Computed values

[PBEsol on HSE06 geometries] BN in F-43m, vacancy of N next to interstitial H, charge +1, spin 1/2, about C3v symmetry, nucleus: B with 3 N at 1.49 to 1.51 Å, 1.98 Å from the atom with the most spin, mean of 3 alike: a_iso(¹¹B) = 38.2 MHz, ¹¹B anisotropic hyperfine constant b (A∥ = a + 2b) = 11.6 MHz, ¹¹B quadrupolar coupling constant CQ = 2.59 MHz, net spin within the atom's Voronoi cell = 0.146 electrons